DFT results

Formula, Space group, Case, Functional, me* [mₑ]
Rb₄Te₃Se, Pm, +1.5% equibiaxial strain in (001), GLLB-SC, 1.03